Simulation summary

C2H6KO10P2V2 (space group P-1); r2SCAN+U+rVV10 shifted to the HSE06 gap; RI (long-wavelength limit) 1.73; ε_inf 3.00; refractive index at 589 nm 1.76; optical birefringence (λ → ∞) 0.154; birefringence at 589 nm 0.169; constringence 37
silicon monoselenide (space group Imma); r2SCAN+rVV10 shifted to the HSE06 gap; RI (long-wavelength limit) 2.67; ε_inf 7.13; refractive index at 589 nm 2.59; optical birefringence (λ → ∞) 0.291; birefringence at 589 nm 0.620; photon energy at which the direct absorption coefficient reaches 1 μm⁻¹ 0.73 eV
Ga4GeSe7 (space group Pc); r2SCAN+rVV10 shifted to the HSE06 gap; RI (long-wavelength limit) 2.62; ε_inf 6.89; refractive index at 589 nm 2.85; optical birefringence (λ → ∞) 0.094; birefringence at 589 nm 0.136; photon energy at which the direct absorption coefficient reaches 1 μm⁻¹ 2.70 eV
Na5LiFe2C2O14P2 (space group Pm); r2SCAN+U shifted to the HSE06 gap; RI (long-wavelength limit) 1.60; ε_inf 2.57; refractive index at 589 nm 1.62; optical birefringence (λ → ∞) 0.078; birefringence at 589 nm 0.083; constringence 55